First-principles data

| Crystal | Case | Functional | Internuclear distance of the scissile Si–N bond to the leaving group [angstrom] |
|---|---|---|---|
| fourth intermediate in the aqueous cleavage of the Si-N bond of Si(NH2)3-N(SiH3)2 (a cluster model of silicon nitride) by H2SO4 | 3 further explicit waters, etchant at 1 mol/L, its parts already together, associative path; at this point: adduct | B3LYP-D4/C-PCM | 1.807 |